Computed values

Crystal; Symmetry; Case; Theory; Remark; Calculated bandgap energy [eV]; expt.
tetragonal Bi2O2Se (bismuth oxyselenide); I4/mmm, no. 139; at p = 10 GPa; HSE06; -; 1.27; -
hexagonal ZrGa2; P6/mmm, no. 191; -; HSE06; -; 0.00; -
monoclinic CaGeS2; Pm, no. 6; -; SCAN+rVV10; -; 0.93; -
orthorhombic RbAu2SbSe4; I222, no. 23; at p = 1.5 GPa; HSE06; -; 1.42; -
orthorhombic TiMoSi4C6; Pmm2, no. 25; -; HISS; -; 0.00; -
tetragonal MgBe2ZnSe4; P-42m, no. 111; -; HSEsol; -; 3.50; -
BaMg2Cu; R3m; on the lattice of BaMg2Au; HSE06; -; 0.00; -
B6P2AsSb3; P3m1; -; HSE06; -; 0.67; -
trigonal Sr3Ti2ZrO9; P-3m1, no. 164; -1.2% (0001) biaxial strain; GW (G0W0 from HSE06); -; 4.24; -
cubic Ag3Al; Pm-3m, no. 221; in the Ag3In lattice; HSE06; -; 0.00; -
hexagonal IrZn2Ge; P63/mmc, no. 194; -; r2SCAN+rVV10; -; 0.00; -
rhombohedral BaBiO3; R-3; -; PBEsol; doubtful: the gap is so narrow that the bands may be crossed or inverted; 0.11; -
Fe2Co; C2/m; -; HSE06; -; 0.00; -
orthorhombic TaNb3AsSb3; Pmm2, no. 25; -; HISS+SOC; -; 0.00; -
rhombohedral InGa4P3As2; R3m, no. 160; -; MN12-SX; -; 1.39; -
trigonal TaNbSi3C5; P3m1, no. 156; -; PBEsol; -; 0.00; -
MgY4Ga3; P4/mmm; -; MS2; -; 0.00; -
trigonal Mg2CdP2; P3m1, no. 156; -; r2SCANh; -; 1.66; -
MnOsAl; P4/nmm; -; PBEsol+SOC; -; 0.00; -
tetragonal BeSe (beryllium selenide); P4/nmm, no. 129; under uniaxial strain of +0.5% in the [100] direction; rVV10; -; 2.59; unstrained BeSe (F-43m): band gap 4.2 eV
Li4AgCl5; R-3m; -; HSE06; -; 4.82; -
rhombohedral Al4C3; R-3m; -; DD-r2SCANH; -; 2.42; band gap 3.0 eV (approximate value)
monoclinic Cs4Si2AsP3; Cm, no. 8; -; evGW@r2SCAN; -; 2.73; -
cubic Li12BiSb3; Pm-3m, no. 221; -; r2SCAN; -; 0.87; -
orthorhombic SrMg2Ti2O7; Imm2, no. 44; at p = 12 GPa; DD-r2SCANH+SOC; -; 4.24; -
monoclinic WMo2C3; Cm, no. 8; -; HSE12; -; 0.00; -
rhombohedral Pb3Nb2O8; R-3m, no. 166; in the Ba3Nb2O8 lattice; HSE06; -; 4.34; unstrained Pb3Nb2O8 (phase not stated): band gap 2.72 eV
beta-V2O5; P21/m; +2.4% uniaxial strain along [100]; rVV10; -; 1.49; unstrained V2O5 (Pmmn): band gap 2.34 eV
monoclinic CdSnSiO5; C2/c, no. 15; under uniaxial strain of -2.4% in the [001] direction; WC; -; 2.36; -
cubic MgHg3Te4; P-43m, no. 215; -; evGW0@r2SCAN; -; 0.70; -
rhombohedral NiSnO3 (nickel stannate); R-3, no. 148; under uniaxial strain of -2.25% in the [11-20] direction; PBEsol+SOC; -; 0.89; -
orthorhombic Zn3Al; Imm2, no. 44; -; HSE06; -; 0.00; -